DFT results

orthorhombic Si2CN4(100)/orthorhombic GeAsSe(001) by r2SCAN+rVV10 with HSE06 band edges -> valence band offset ΔEv (positive if lower in GeAsSe) -1.42 eV, conduction band offset ΔEc (positive if lower in GeAsSe) 2.07 eV
CrB on H-terminated diamond(110) by r2SCAN with HSE06 band edges (remark: this method failed its lab check) -> n-type Schottky barrier 4.98 eV, p-type Schottky barrier 0.32 eV